{"formula": "clean Cu(111)", "case": "reaction Ru(dmpd)2 → C14H21Ru* + H* (by C-H scission; Ru(dmpd)2 = bis(2,4-dimethylpentadienyl)ruthenium), 1.48 nm² surface unit cell", "xc": "rev-vdW-DF2//r2SCAN+rVV10", "remark": "r2SCAN+rVV10 missed its lab check on barriers", "surface reaction barrier starting from the adsorbed state [eV]": 1.27, "apparent barrier (transition state vs. separated reactants) [eV]": 0.43}